[r2SCAN+rVV10] 2×1-reconstructed, hydrogen-passivated silicon (001) surface under −3.0% epitaxial strain, neutral N atom on Si's site, 2.22 nm² cell (remark: includes a rearrangement of the surface; its k-points omit Γ, so the gap may be too wide): lowest unoccupied level of the slab (with N in the third atomic layer (under a dimer row), relative to vacuum) = -3.80 eV, highest occupied level of the slab (with N in the fourth atomic layer (between the dimer rows), relative to vacuum) = -4.86 eV, lowest unoccupied level of the slab (with N in the fourth atomic layer (between the dimer rows), relative to vacuum) = -3.96 eV, highest occupied level of the slab (with N in the fourth atomic layer (under a dimer row), relative to vacuum) = -3.99 eV
[HSE06-D3(BJ)//r2SCAN+rVV10] bare α-Al2O3(1-102), etch step *Al + *OH + HF(g) → *Al-F + H2O(g) (HF turning OH into H2O; once the site has reacted with 1 HF), 1.22 nm² cell: E_LUMO − E_vac of the slab (after the step, any gaseous product desorbed) = -3.17 eV
[HSE06-D3(BJ)//r2SCAN+rVV10] β-Si3N4(0001) terminated with 6.0 NH2 and 6.0 NH groups per nm², reaction N-H* + Y(MeCp)3 → N-Y(MeCp)2* + MeCpH (first ligand exchange), 1.50 nm² cell: E_LUMO of the reacted slab vs. vacuum (any gas-phase product removed) = -1.38 eV
[r2SCAN+rVV10] H-covered Ge(110) with one adatom bound to each topmost Ge, etch step (*Ge)(*GeH)Ge(OH)2 + H2O(g) + NH3(g) → (*Ge)Ge(OH)3 + *GeH2 + NH3(g) (H2O breaking the Ge-Ge chain bond, with NH3 as the proton's relay; once the site has reacted with 1 H2O), 1.36 nm² cell (remark: its k-points omit Γ, so the gap may be too wide): E_LUMO − E_vac of the slab (after the step, any gaseous product desorbed) = -3.19 eV
[r2SCAN+rVV10] Si(100)-(2×1), with one H on each dimer atom, reaction Si-H* + AlMe3 → Si-Me* + AlHMe2 (ligand's swap with surface hydrogen), 1.18 nm² cell (remark: its k-points omit Γ, so the gap may be too wide): E_LUMO of the reacted slab vs. vacuum (any gas-phase product removed) = -3.40 eV
[HSE06-D3(BJ)//r2SCAN+rVV10] (100)-oriented Si0.5Ge0.5 with a 2×1 surface whose dimer atoms each carry one H, etch step (*Ge)(*Si)GeF2 + HF(g) + H2O(g) → (*Si)GeF3 + *GeH + H2O(g) (HF breaking the Ge-Ge back bond, with H2O as the proton's relay; once the site has reacted with 1 HF), at the Ge that starts bonded to F at 1.75, F at 1.77, Si at 2.39 and Ge at 2.42 Å, whose 2.42 Å bond breaks, 1.22 nm² cell (remark: its k-points omit Γ, so the gap may be too wide; one random arrangement of the alloy): E_LUMO − E_vac of the slab (after the step, any gaseous product desorbed) = -3.67 eV
[HSE06-D3(BJ)//r2SCAN+rVV10] α-cristobalite SiO2(101) with 4.9 single silanols per nm², reaction O-W(NtBu)2(NMe2)* + H → O-W(NtBu)2* + HNMe2 (ligand's removal by a hydrogen atom; following O-H* + W(NtBu)2(NMe2)2 → O-W(NtBu)2(NMe2)* + HNMe2; the grafted W is bonded to one O of the surface), 1.63 nm² cell: E_LUMO of the reacted slab vs. vacuum (any gas-phase product removed) = -2.64 eV
[HSE06-D3(BJ)//r2SCAN+rVV10] hydroxylated monoclinic HfO2(-111) surface bearing 2.3 terminal OH and 2.3 bridging OH per nm², reaction O-H* + GeF4 → O-GeF3* + HF (first ligand exchange), 1.31 nm² cell: E_LUMO of the reacted slab vs. vacuum (any gas-phase product removed) = -2.44 eV